Simulation summary

compound & space group & system & functional & remark & result \\
\hline
α-quartz SiO2 & P3221 & Pb on Si's site, net spin 1 μB at charge -1 and 0 μB at charge -2 & HSE06 hybrid DFT & such energies were too low in their lab check & vertical photoluminescence energy for electron capture at charge -1 1.06 eV; vertical photoionization energy for electron emission from charge state -2 4.73 eV; vertical photoluminescence energy for hole capture at charge -2 3.09 eV; E_abs for hole photoemission to the valence band from q = -1 (vertical) 6.76 eV \\
germanium-I & - & S(Ge), overall spin moment 1 μB when the defect charge is +1, 0 μB when it is 0 & HSE06 hybrid DFT & it has rearranged away from the named sites; such energies were too low in their lab check & vertical photoluminescence energy for electron capture at charge +1 0.22 eV; E_abs for hole photoemission to the valence band from q = +1 (vertical) 0.57 eV \\
hexagonal gallium mononitride & - & Mo(Ga), overall spin moment 0 μB when the defect charge is +3, 1 μB when it is +2 & DD-r²SCAN & such values missed their lab check & vertical photoluminescence energy for electron capture at charge +3 2.03 eV; vertical photoionization energy for electron emission from charge state +2 3.32 eV; vertical photoluminescence energy for hole capture at charge +2 0.37 eV; E_abs for hole photoemission to the valence band from q = +3 (vertical) 1.66 eV \\
zinc-blende indium monophosphide & - & Si(P), overall spin moment 1 μB when the defect charge is 0, 0 μB when it is -1 & DD-r²SCAN & such values missed their lab check & vertical photoluminescence energy for electron capture at charge 0 1.11 eV; E_abs for hole photoemission to the valence band from q = 0 (vertical) 0.37 eV \\